TiTaN2 (space group I4_1/amd, No. 141), F diffusing interstitially, in the fastest direction, nearly isotropic, under 1 bar each of HF and H2, as if the solution stayed dilute and no compound formed; r²SCAN+rVV10 + harmonic transition-state theory on rescaled r²SCAN geometries and vibrations (remark: not checked against measurements; the real crystal is probably full of vacancies, unlike this ideal one); log₁₀ of the permeability Φ (atoms m⁻¹ s⁻¹) at 100 °C -49.1; log₁₀ of the permeability Φ (atoms m⁻¹ s⁻¹) at 400 °C -19.3; log₁₀ of the permeability Φ (atoms m⁻¹ s⁻¹) at 800 °C -5.4
Ti2CN (space group I41/amd), Cl migration by the interstitial mechanism, at rest Cl takes a site of C and pushes that atom out, in the fastest direction, along [001], under 1 bar each of HCl and H2, as if the solution stayed dilute and no compound formed; PBEsol + harmonic transition-state theory on rescaled r²SCAN geometries and vibrations (remark: not checked against measurements; the lowest interstitial has a host atom off its site, which may take a high barrier to reach; in the undisturbed crystal it would dissolve less, bind to vacancies much more strongly and perhaps move faster; the small cell strains the interstitial, raising its energy; the small cell strains the saddle, raising its energy; a lower path may have been missed; reaching this path from the most stable site may cost more); log₁₀ of the permeability Φ (atoms m⁻¹ s⁻¹) at 100 °C -139.6; log₁₀ of the permeability Φ (atoms m⁻¹ s⁻¹) at 400 °C -69.9; log₁₀ of the permeability Φ (atoms m⁻¹ s⁻¹) at 800 °C -37.5